Calculations on an O-vacancy defect near the SiO₂/Si(001) interface, structure 3 (2.0 Å into the amorphous SiO2 from interface 1, total charge +1, reaction: among the atoms of Si-H-Si, a step that breaks Si-H and forms Si-Si and O-H) with HSE06 + transition-state theory with a kT/h prefactor (remark: one path at one site in one model; a more direct path may be much lower; the products have a lower arrangement; not checked against measurements) yield a log10 of the ZPE-corrected reverse rate constant in s⁻¹ at 125 °C of -7.5 and a log10 of the ZPE-corrected reverse rate constant in s⁻¹ at 400 °C of 1.1.
Calculations on the reaction Co(hfac)2* → Co vacancy + Co(hfac)2(g) at a top Co atom (originally bonded to 5 F) on (110) CoF₂ surface (1.25 nm² surface cell) with rev-vdW-DF2//r2SCAN+rVV10 (remark: not checked against measurements; another spin state is close in energy; its electronic state is in doubt) yield an energy change on desorption of the etch product of 2.15 eV.
Calculations on the band of the bend of NH bonded to two Si (the lower in wavenumber of 2 such; one mode per cell) at the reacting site after the step N-H* + N-Hf(NH2)3* → (N)2Hf(NH2)2* + NH3 (earlier: HfCl4 binds at N-H and loses Cl as HCl, then NH3 replaces the grafted group's Cl with NH2, releasing HCl (three times)) on β-Si₃N₄(0001) with NH₂ and NH coverages of 6.0 and 6.0 nm⁻² (cell area 1.5 nm²) with r2SCAN+rVV10 (remark: the product may have lower forms; less sure, as it couples to atoms that were held) yield a contribution of the assigned motion to the band of 53 %.
Calculations on an O atom (bonded to 2 In and 2 Zn; 3.64 Å from the defect) at interstitial H (charge +1; as a hydroxyl; nearest metals Ga at 2.5 Å, In at 2.5 Å, Ga at 2.8 Å, Zn at 2.9 Å and In at 2.9 Å) in non-crystalline In–Ga–Zn oxide with [In]:[Ga]:[Zn] = 2:1:3 with HSE06 on r2SCAN geometries (remark: such values missed their lab check; a learned potential made the glass) yield a ¹⁷O quadrupole coupling C_Q (eQV_zz/h) of 3.26 MHz.